First-principles data

Q: What does PBEsol give for Ba1 Cu1 F4 (space group No. 36) (uniaxially strained by -2% along [100]) (remark: doubtful)?
A: The uniaxial stress (+ tensile, − compressive) is -1.106 GPa.

Q: What does WC give for W3Mo2N5 (space group Amm2) (remark: doubtful: it includes the strain energy of another functional's geometry)?
A: The formation energy per atom is -0.61 eV atom⁻¹.

Q: What does LDA give for Ni1 Si4 Ti1 (space group No. 123)?
A: The formation energy per atom is -0.45 eV atom⁻¹.

Q: What does revPBE+D3 give for Al5 In1 P6 (space group No. 156)?
A: The directionally averaged hole effective mass (harmonic mean) is 0.397 m0.

Q: What does LDA give for Ge5 Si4 Sn1 (space group No. 8) (uniaxially strained by +3% along [001])?
A: The elastic strain energy is 9.432 meV/atom and the uniaxial stress (+ tensile, − compressive) is 4.592 GPa.

Q: What does PBEsol give for Al1 Mo6 Pt1 (space group No. 200) (uniaxially strained by -1% along [001])?
A: The V/N is 15.0 A^3/atom.

Q: What does EAM (force field) give for Fe6PtNi (space group P4/mmm) (-0.75% uniaxial strain along [110]) (remark: doubtful: it relaxed to a cell whose proportions differ from the given one's by over 8%)?
A: The elastic strain energy is 0.236 meV/atom and the uniaxial stress (+ tensile, − compressive) is -0.870 GPa.

Q: What does PBEsol give for Ga5 In1 P6 (space group No. 8)?
A: The mean distance between the phosphorus site and the 4 closest atoms is 2.387 angstrom.

Task: estimate the LDA result for Hf1 Mo1 S4 (space group No. 187).
Answer: C33 64.69 GPa, C44 11.12 GPa and ν (Hill average) 0.294

Q: What does HSE06@PBE give for Bi1 O6 Pb2 Ta1 (space group No. 38)?
A: The computed band gap E_g is 2.37 eV.

Task: estimate the PBEsol result for Ge4 Si4 Ti3 Zr1 (space group No. 5).
Answer: density of states N(E) averaged over approximately E_F ± 0.4 eV 0.359 states/eV per atom

Task: estimate the PET-OMat-S (machine-learned potential) result for Mo1 Nb1 P3 Ta1 (space group No. 38).
Answer: bulk modulus B 195 GPa